{"formula": "α-Al2O3", "sg": "R-3c", "case": "C on Al's site next to Si on Al's site, charge -1, spin 1/2, about C1 symmetry, nucleus: Al with 6 O at 1.81 to 2.07 Å, 2.82 Å from the atom with the most spin", "xc": "PBEsol on HSE06 geometries", "quadrupole coupling eQVzz/h of ²⁷Al [MHz]": 2.51, "net spin on the atom (in its Voronoi cell) [electrons]": 0.008}
{"formula": "w-aluminum nitride", "case": "point defect Cd_{Al}, charge +1, spin 1, about C1 symmetry, nucleus: Al with 4 N at 1.88 to 1.90 Å, 1.9 Å from the atom with the most spin, mean of 2 alike", "xc": "PBEsol on HSE06 geometries", "quadrupole coupling eQVzz/h of ²⁷Al [MHz]": 3.86, "net spin on the atom (in its Voronoi cell) [electrons]": 0.002}
{"formula": "Si2N2O", "sg": "Cmc21", "case": "Al on Si's site next to Al on Si's site, charge -1, spin 1/2, about C1 symmetry, nucleus: Al with 1 O at 1.70 Å and 3 N at 1.81 to 1.88 Å, part of the defect, 1.88 Å from the atom with the most spin", "xc": "hybrid DFT (HSE06)", "quadrupole coupling eQVzz/h of ²⁷Al [MHz]": 9.18, "field-gradient asymmetry η": 0.26, "net spin on the atom (in its Voronoi cell) [electrons]": -0.001, "net s spin on the atom (in its PAW sphere) [electrons]": -0.003, "net p spin on the atom (in its PAW sphere) [electrons]": -0.005, "net d spin on the atom (in its PAW sphere) [electrons]": 0.002}